Computed values

Calculations on ordered InP0.2As0.4Sb0.4 (Imm2, orthorhombic) (+1.2% shear, axes [100] and [001]) with r²SCAN (remark: without LO-TO splitting) yield a highest zone-center phonon frequency of 307 cm-1.
Calculations on Ag2AuIn (P4/mmm, tetragonal) with r²SCAN yield a density of 11.92 g/cm³, a mean distance to the nearest neighbour of 2.909 Å, a lattice constant a of 4.115 Å, a lattice constant c of 4.340 Å and a mean distance from the Ag site to its 12 nearest neighbours of 2.963 Å.
Calculations on ordered K0.5Rb0.5HI2 (I422, tetragonal) with HSE06 (remark: doubtful: it includes the strain energy of another functional's geometry) yield an energy of mixing from RbHI2 and KHI2 in the I4/mcm structure of 2.035 meV/atom.
With r²SCAN, we obtain for TaSi5C6 (P3m1) a density of states within about 0.4 eV of the Fermi level of 0.173 states/eV per atom.